crystal; system; method; remark; E(+5/+4) − EV, with EV of amorphous InGaZnO4 [eV]; E(+4/0) − EV, with EV of amorphous InGaZnO4 [eV]
N-decorated O vacancy near the interface of amorphous SiO2 on amorphous InGaZnO4; depth in a-InGaZnO4 = 2.2 Å, relative to interface 2; r2SCAN meta-GGA; "one site in one model; the glass itself may hold the carrier; the passivant doesn't stay bonded at the defect; includes a wider rearrangement of the stack; an unsure charge correction; the same calculation in HSE06 missed its lab check"; 0.63; 0.93